Computed values

According to r2SCAN (CP2K, on a learned potential's structure), S hopping along Si²⁺-O-Si⁴⁺ at a Si(110)/SiO2 interface, model A (across 27: Si-O-Si 149°) has an E_mig of 1.39 eV.
At the HSE06 with spin–orbit coupling level, Al substituting for Ge in an amorphous Ti0.50(Si,Ge)0.50 contact film on Si0.5Ge0.5 (sample 3, site 13, 8 Ti and 1 Si neighbors) shows an E_seg relative to the bulk of -0.17 eV and a ΔΦ_Bn of -0.02 eV.
At the r2SCAN level, the Ru (11-24) grain boundary (structure 2) shows a GB energy of 2.08 J/m², an excess volume of 0.269 angstrom and a specific grain boundary resistance of 0.73 fΩ m².
According to r2SCAN, Ru (21-30) GB with O_i (site 1) + C_i (site 2) has a per-defect segregation energy of -1.60 eV, a GB energy of 0.2 J/m² and an excess volume of 0.551 angstrom.
At the r2SCAN (CP2K, on a learned potential's structure) level, the B hop via Si2+–O–Si4+ (Si(001)/SiO2 interface, model A, crossing 27, θ(Si–O–Si) = 161°, q = +1) shows a formation energy (references: atom in bulk crystalline Si, host with the same charge) of 1.85 eV and an E_mig of 1.66 eV.
According to r2SCAN (CP2K, on a learned potential's structure, mesh ang: 42, transmission mesh ang: 220), the Cu Σ13(320) GB with a vacancy at the small-volume site and substitutional O at the large-volume site has a specific grain boundary resistance of 0.704 fΩ m².
According to the mean of r2SCAN and BEEF-vdW, O/Ni(111) at +2% strain has an adsorption energy of atomic oxygen at 1/4 monolayer coverage of -2.47 eV, a differential O adsorption energy from 1/4 to 1/2 ML of -1.58 eV, a ΔE_ads(O, 1/2 → 1 ML) of -0.11 eV, a work function at 1/4 ML relative to the clean surface of 0.90 eV, an out-of-plane O vibration frequency at 1/4 monolayer of 481 cm-1 and a layer inversion energy for the two outermost layers under adsorbed oxygen of 0.00 eV/atom.
According to LDA (CP2K, on a learned potential's structure, grid ry: 600, mesh ang: 28, transmission mesh ang: 130), a Σ5(310) grain boundary in Cu with a vacancy at the loose site has a specific grain boundary resistance of 0.347 fΩ m².